Calculated properties

When an O atom (bonded to 1 In and 2 Zn; 3.03 Å from the defect) at interstitial H (charge -1; as a hydroxyl; nearest metals Ga at 2.3 Å, Zn at 2.5 Å, Ga at 2.7 Å, Ga at 2.8 Å and Zn at 3.0 Å) in amorphous InGaZnO4 of low density (4.75 g/cm³) is calculated with LAK on r²SCAN geometries (remark: such values missed their lab check; a learned potential made the glass; it may ionize in a larger cell; metals trap two of the electrons, and in HSE06 such forms are almost never as stable as charge +1; includes a lasting rearrangement of the glass), the nuclear quadrupole coupling constant C_Q of ¹⁷O is 3.90 MHz.